DFT results

Q: What does transition-state theory on r2SCAN+rVV10 give for bis(ethylcyclopentadienyl)ruthenium adsorbed on hydroxyl-covered (-111) face of monoclinic-phase HfO2 with 2.3 singly coordinated and 2.3 bridging OH species per nm² (lateral cell area: 1.31 nm²) (remark: not checked against measurements)?
A: The Arrhenius activation energy of molecular desorption at 250 °C is 1.04 eV, the log10 of the pre-exponential factor for molecular desorption in s⁻¹ at 250 °C is 17.8, the log10[k_des,mol (s⁻¹)] at 150 °C is 5.4, the log10[k_des,mol (s⁻¹)] at 250 °C is 7.8, the log10[k_des,mol (s⁻¹)] at 350 °C is 9.4 and the log10[k_des,mol (s⁻¹)] at 450 °C is 10.5.

Task: estimate the transition-state theory on rev-vdW-DF2//r2SCAN+rVV10 result for the reaction Ru(EtCp)2 → C14H17Ru* + H* (by C-H scission, and then H2O leaves to the gas; Ru(EtCp)2 = bis(ethylcyclopentadienyl)ruthenium) at a full inhibitor layer of (dimethylamino)trimethylsilane (bound by SiMe3(NMe2) + H* → SiC3H9* + C2H7N; 2.7 per nm²) on amorphous MoO3 with 4.1 OH/nm² (model of the native oxide on Mo) (1.46 nm² slab cell, gas phase at 10 Pa) (remark: not checked against measurements; from a constrained structure, not a true saddle; its electronic state is in doubt; one patch of a glass that a learned potential made; with estimated vibrations).
Answer: Arrhenius activation energy of the reaction from the adsorbed state at 250 °C 1.81 eV and log10[k(250 °C)/s⁻¹] for the adsorbed precursor state reacting -3.9

Q: What does transition-state theory on optB88-vdW//r2SCAN+rVV10 give for the reaction OMe* + RuO4 → RuO4(OMe)* (bound by one of its O in the place of that OMe) on OCH3-functionalized α-cristobalite SiO2(101) (4.9 groups nm⁻²) (1.63 nm² slab cell, gas phase at 10 Pa) (remark: r2SCAN+rVV10 missed its lab check on sticking probabilities; with estimated vibrations)?
A: The log10[k(250 °C)/s⁻¹] for the adsorbed precursor state reacting is -0.4.

Q: What does transition-state theory on rev-vdW-DF2//r2SCAN+rVV10 give for the reaction N-H* + RuCp2 → N-Ru(C5H5)* + CpH (RuCp2 = bis(cyclopentadienyl)ruthenium) on Si(100)(2×1) saturated with one NH2/H pair per dimer (all NH2 on one side of the row) (1.18 nm² slab cell, gas phase at 10 Pa) (remark: this method missed its lab check on sticking probabilities; a higher saddle may lie on the way; an upper limit; with estimated vibrations)?
A: The log10(r_net / s⁻¹) per site at 150 °C, competing reactions neglected is -17.4, the log10(r_net / s⁻¹) per site at 250 °C, competing reactions neglected is -13.9, the log10(r_net / s⁻¹) per site at 350 °C, competing reactions neglected is -11.5 and the log10(r_net / s⁻¹) per site at 450 °C, competing reactions neglected is -9.8.

Task: estimate the transition-state theory on rev-vdW-DF2//r2SCAN+rVV10 result for the reaction MoCl5 → MoCl5* (between the inhibitors) at a full inhibitor layer of C6H6 (bound by C6H6 → C6H5* + ½ H2; 2.7 per nm²) on clean W(110) (1.48 nm² slab cell, gas phase at 10 Pa) (remark: not checked against measurements; each molecule is taken to wait as the bound ion; from a constrained structure, not a true saddle; the adsorbed precursor is ionized, so this holds only at about one per cell; the inhibitors move aside, over an unknown barrier; the top may be a constrained point on the way into the layer; the top may be too high; with estimated vibrations).
Answer: log10[k(400 °C)/s⁻¹] for the adsorbed precursor state reacting 2.0

Task: estimate the transition-state theory on optB88-vdW//r2SCAN+rVV10 result for the reaction [C4H9S]* + Si(NCO)4 → NCO* + [C4H9S]Si(NCO)3 at a full inhibitor layer of butanethiol (bound by BuSH → C4H9S* + ½ H2; 5.9 per nm²), less one molecule per cell, on clean Mo(110) (1.54 nm² slab cell, gas phase at 10 Pa) (remark: not checked against measurements; from a constrained structure, not a true saddle; the separated products may be too high; the top may be a constrained point on the way into the layer; with estimated vibrations).
Answer: log10(r_net / s⁻¹) per site at 150 °C, competing reactions neglected -14.6, log10(r_net / s⁻¹) per site at 250 °C, competing reactions neglected -13.0 and log10(r_net / s⁻¹) per site at 350 °C, competing reactions neglected -11.9

Task: estimate the r2SCAN+rVV10 result for tetrakis(dimethylamido)hafnium adsorbed on a full inhibitor layer of octylphosphonic acid (bound by OctPO3H2 → PC8H18O3* + ½ H2; 5.4 per nm²) on clean Cu(111) (lateral cell area: 1.48 nm²).
Answer: shortest distance from the molecule's Hf to an inhibitor's H 3.30 Å, vertical distance of the precursor's Hf above the undisturbed layer's highest heavy atom 3.9 Å and Bader charge of the adsorbate 0.01 e

Q: What does rev-vdW-DF2//r2SCAN+rVV10 give for the reaction Ru(PhEt)(Et-chd) → C16H21Ru* + H* (by C-H scission; Ru(PhEt)(Et-chd) = (1-ethyl-1,4-cyclohexadiene)(ethylbenzene)ruthenium) on TiN(111) covered by a complete O layer continuing the N sublattice, with H on one third of the O atoms (lateral cell area: 0.93 nm²) (remark: r2SCAN+rVV10 missed its lab check on barriers; crowded by its periodic images)?
A: The activation barrier from the adsorbed state is 2.99 eV and the apparent activation energy relative to the separated reactants is 1.78 eV.